Simulation summary

Within r2SCAN meta-GGA, orthorhombic Lu$_3$CAs in #63 is found to have a density of states within about 0.2 eV of the Fermi level of 0.606 states/eV per atom. trigonal Cd$_2$Mn$_2$SeTe$_3$ in #156 was studied in rSCAN (remark: doubtful: it includes the strain energy of another functional's geometry), where its energy of formation equals -0.60 eV/atom.